{"compound": "Nb3Ir", "space_group": "Pm-3n", "system": "Mn substituting for Ir, 1 in 8", "method": "r2SCAN+SOC", "DOS within ~0.4 eV of E_F [states/eV per atom]": 0.646}